Computed values

Calculations on chromium in an interstitial position (Cr_i) in germanium (at the measured lattice, charge +1, spin 5/2, about Td symmetry, nucleus: Ge with 4 Ge at 2.45 Å, 4.71 Å from the atom with the most spin, mean of 12 alike) with HSE06 (remark: the isotropic part lacks core polarization) yield an isotropic component of the germanium-73 hyperfine tensor of -1.38 MHz and a ⁷³Ge dipolar hyperfine constant T (A∥ = a_iso + 2T) of -0.05 MHz.